Calculated properties

According to EV93, the (101) facet of tetragonal AuGaSe₂ (space group P4₂/m) (4.4 Å thick layer) has an EA of 3.06 eV.
At the hybrid DFT (HSE06) level, the (100) facet of orthorhombic ordered CdS₀.₄Se₀.₆ (space group Imm2) (4.2 Å thick layer) shows an EA of 3.52 eV.
According to DFT (PBEsol), the (010) facet of monoclinic Ca₂N₂I (space group C2/c) (8.1 Å thick layer) has an EA of 2.62 eV.
At the MS-PBEl level, a freestanding sheet of monoclinic ordered HfS₀.₅Se₁.₅ (space group P2/m) (layer count 1) shows an EA of 4.92 eV.
According to HISS, a (11-20) film of InAl2NAs2 (about 8 Å thick (on the ordered crystal's own axes), with P for the outermost As) has an EA of 4.08 eV.
According to optPBE-vdW, the (100) facet of tetragonal BaCuAs (space group I4₁md) (4.4 Å thick layer) has an EA of 2.17 eV.
According to DFT-LDA, the (110) facet of monoclinic Tl₄ZrTe₄ (space group C2/m) (4.0 Å thick layer) has an EA of 4.13 eV.
According to DFT-LDA, the (010) surface of MgHg4SeTe4 (space group Imm2) (9.1 Å film) has an EA of 4.51 eV.